At the r2SCAN level, a (112) slab of Ni3Pt4Ga in I4/mmm shows a work function of 4.71 eV.

At the HSE06 level, SrCrF4 in I4/mcm shows a calculated least direct gap of 4.96 eV.